Simulation summary

crystal, symmetry, system, functional, remark, result, lab value
wurtzite AlN, P63mc, "(11-20) surface, 7.8 Å film", MEAM (force field), -, surface energy 1.8 J m⁻², -
HfMoN2(11-20), P-6m2, 5.9 Å film, DFT (PBEsol), -, work function 4.0 eV, -
Na2LaLuO4, I-4m2, -, MACE-MPA-0 (machine-learned potential), -, VRH shear modulus G 45.75 GPa; Young's modulus (Voigt–Reuss–Hill average) 117.9 GPa; ω_max(Γ) of the simulation cell 426.4 1/cm; formation energy referenced to the I41/amd phases of NaLaO2 and NaLuO2 17.79 meV per atom; isotropic Poisson ratio (VRH) 0.289; polycrystalline longitudinal sound velocity 5.085 km s⁻¹, -
zincite (zinc oxide), -, "(10-10)-oriented surface, 8.5 Å film", DFT-LDA, -, electron affinity χ 5.2 eV, "electron affinity 4.6 eV (single crystal, (10-10) face, sputtered and annealed, extrapolated to time zero after annealing, ARUPS)"
L10 NiCu, -, "platinum-for-nickel substitution, 6.25% Pt", DFT-LDA, "doubtful: the average over energy may be far from the value at the Fermi level itself, and can even change the other way", mean density of states in a window of roughly ±0.4 eV centred on EF 1.058 states/eV per atom, -
CsCl-type nickel monoaluminide(110), -, 4.0 Å film, DFT (PBEsol), -, average nearest-neighbor distance 2.449 Å; slab thickness between the outermost nuclei 2.145 Å; shortest interatomic distance 2.449 Å, -
CuPt-ordered InAlP2(11-20), -, 8.0 Å film, PBE+D3(BJ), -, ionization potential 5.5 eV, -
CaSn(010), Cmcm, 5.7 Å film, DFT (PBEsol), -, work function 2.5 eV, -